Q: What does mBJ give for strontium sulfate (I4_1/amd, #141)?
A: The calculated Eg is 8.53 eV.

Task: estimate the PET-OMAD-S+D3(BJ) (machine-learned potential) result for the potassium cadmium antimonide KCdSb (P6_3/mmc, #194).
Answer: GH 15.93 GPa, modulus of elasticity (Hill average) 39.01 GPa, single-crystal elastic constant C11 87.06 GPa, single-crystal elastic constant C12 31.25 GPa, single-crystal elastic constant C13 14.53 GPa and single-crystal elastic constant C33 13.05 GPa

Task: estimate the DFT (PBEsol) result for the strontium gold arsenide Sr2AuAs (Fm-3m, #225).
Answer: frequency of the lowest Γ-point optical mode (negative values denote imaginary frequencies) 62.55 1/cm

Task: estimate the WC result for the lutetium cobalt boride LuCo2B2 (Fddd, #70).
Answer: density of states within about 0.2 eV of the Fermi energy 0.439 states/eV per atom

Task: estimate the DFT (PBEsol) result for the Sc-Ru-Ir compound Sc4RuIr3 (Im-3m, #229).
Answer: aggregate compressional wave velocity VP 5.150 km s⁻¹, transverse elastic wave velocity in the polycrystal 2.783 km s⁻¹ and elastic Debye temperature θD 366.1 K

Task: estimate the PET-MAD-S 1.6+D3(BJ) (machine-learned potential) result for AlGaPAs (R3m, #160) (uniaxially strained by -3% along [0001]) (remark: without LO-TO splitting).
Answer: highest Γ-point phonon frequency 451 1/cm

Q: What does rev-vdW-DF2 give for Te2As2S (R-3m, #166) (external pressure of 1 GPa)?
A: The cell volume per atom is 24.9 A^3/atom.

Q: What does hybrid DFT (HSE06) give for the W-Rh-Al compound WRh4Al3 (P4/mmm, #123)?
A: The cell volume per atom is 13.4 A^3/atom.

Q: What does HSE12s give for InGa4Sb5 (R3m)?
A: The cell volume per atom is 30.1 A^3/atom.

Q: What does SG4 give for the molybdenum tantalum vanadium carbide Mo2TaVC4 (R-3m, #166) (using the Ti2TaVC4 cell parameters)?
A: The density of states within about 0.2 eV of the Fermi energy is 0.507 states/eV per atom.

Task: estimate the optB88-vdW result for Sn3GeSi2 (Imm2, #44).
Answer: cell volume per atom 28.7 A^3/atom

Q: What does SevenNet-l3i5 (machine-learned potential) give for the Pd-Au compound PdAu5 (Cmmm, #65)?
A: The frequency of the lowest Γ-point optical mode (negative values denote imaginary frequencies) is 63.77 1/cm.

Q: What does r2SCAN+SOC give for the Sr-Zr-Au compound SrZrAu2 (P4/mmm, #123)?
A: The cell volume per atom is 23.4 A^3/atom.

Q: What does r2SCAN+SOC give for ZrAu3 (P63/mmc)?
A: The density of states within about 0.2 eV of the Fermi energy is 0.630 states/eV per atom.

Q: What does PET-MAD-S 1.6 (machine-learned potential) give for Ru4RhAg (P-6m2) (remark: without LO-TO splitting)?
A: The highest Γ-point phonon frequency is 266 1/cm.

Task: estimate the DFT (PBEsol) result for InGaAlAs3 (Cm).
Answer: effective mass of electrons 0.04 mₑ